crystal & space group & method & result \\
\hline
Ta3SiN4 & Pm-3m & DFT (r2SCAN) & r.m.s. velocity on the Fermi surface 9.60 10⁵ m/s; ωp (E ∥ a) 8.95 eV; plasma frequency for light polarized along b 8.95 eV; plasma energy along the c direction 8.95 eV \\
rhombohedral Sn5As6 & R-3m & DFT (r2SCAN) & r.m.s. velocity on the Fermi surface 7.73 10⁵ m/s; ωp (E ∥ a) 5.25 eV; plasma frequency for light polarized along b 5.25 eV; plasma energy along the c direction 4.00 eV \\
Pt5Si3 & Fmmm & DFT (r2SCAN) & r.m.s. velocity on the Fermi surface 9.43 10⁵ m/s; ωp (E ∥ a) 5.38 eV; plasma frequency for light polarized along b 6.81 eV; plasma energy along the c direction 5.48 eV \\
rhombohedral Ti3O & R-3c & DFT (r2SCAN) & r.m.s. velocity on the Fermi surface 2.23 10⁵ m/s; ωp (E ∥ a) 1.72 eV; plasma frequency for light polarized along b 1.72 eV; plasma energy along the c direction 2.48 eV \\
tetragonal Ga8CoZr2 & P4/mmm & DFT (r2SCAN) & r.m.s. velocity on the Fermi surface 6.54 10⁵ m/s; ωp (E ∥ a) 5.61 eV; plasma frequency for light polarized along b 5.61 eV; plasma energy along the c direction 3.31 eV \\
RhTe2 & Pnma & DFT (r2SCAN) & r.m.s. velocity on the Fermi surface 3.35 10⁵ m/s; ωp (E ∥ a) 2.92 eV; plasma frequency for light polarized along b 1.92 eV; plasma energy along the c direction 1.29 eV \\
cubic ordered Mg0.25Zn0.75 & Pm-3m & DFT (r2SCAN) & r.m.s. velocity on the Fermi surface 14.04 10⁵ m/s; ωp (E ∥ a) 9.84 eV; plasma frequency for light polarized along b 9.84 eV; plasma energy along the c direction 9.84 eV \\
tetragonal Au5LiSi & P4/mmm & DFT (r2SCAN) & r.m.s. velocity on the Fermi surface 10.93 10⁵ m/s; ωp (E ∥ a) 7.01 eV; plasma frequency for light polarized along b 7.01 eV; plasma energy along the c direction 7.00 eV \\
CuS2 & P-421m & DFT (r2SCAN) & r.m.s. velocity on the Fermi surface 3.12 10⁵ m/s; ωp (E ∥ a) 3.01 eV; plasma frequency for light polarized along b 3.01 eV; plasma energy along the c direction 2.95 eV; average plasma frequency parallel to the layers calculated with r2SCAN 3.01 eV \\
TiCu3 & Pmmn & DFT (r2SCAN) & r.m.s. velocity on the Fermi surface 3.25 10⁵ m/s; ωp (E ∥ a) 4.57 eV; plasma frequency for light polarized along b 3.38 eV; plasma energy along the c direction 3.13 eV \\
cubic TaHgBa2O6 & Fm-3m & DFT (r2SCAN) & r.m.s. velocity on the Fermi surface 4.64 10⁵ m/s; ωp (E ∥ a) 3.33 eV; plasma frequency for light polarized along b 3.33 eV; plasma energy along the c direction 3.33 eV \\
tetragonal In3Cu2Ge & P-4m2 & DFT (r2SCAN) & r.m.s. velocity on the Fermi surface 10.53 10⁵ m/s; ωp (E ∥ a) 7.05 eV; plasma frequency for light polarized along b 7.05 eV; plasma energy along the c direction 6.41 eV \\
hexagonal ScYH & P63/mmc & DFT (r2SCAN) & r.m.s. velocity on the Fermi surface 2.84 10⁵ m/s; ωp (E ∥ a) 3.00 eV; plasma frequency for light polarized along b 3.00 eV; plasma energy along the c direction 2.11 eV \\
NaCaN4 & I41/amd & DFT (r2SCAN) & r.m.s. velocity on the Fermi surface 2.73 10⁵ m/s \\
orthorhombic aluminium diboride (AlB2) & Cmcm & DFT (r2SCAN) & r.m.s. velocity on the Fermi surface 11.83 10⁵ m/s; ωp (E ∥ a) 5.70 eV; plasma frequency for light polarized along b 5.29 eV; plasma energy along the c direction 8.14 eV \\
rhombohedral SnTe4 & R-3m & DFT (r2SCAN) & r.m.s. velocity on the Fermi surface 6.56 10⁵ m/s; ωp (E ∥ a) 2.98 eV; plasma frequency for light polarized along b 2.98 eV; plasma energy along the c direction 2.69 eV \\